Computed values

DFT (PBEsol) run on Hf3Co2Cu2 in I4/mmm, under 3 GPa finished: computed band gap = 0.0 eV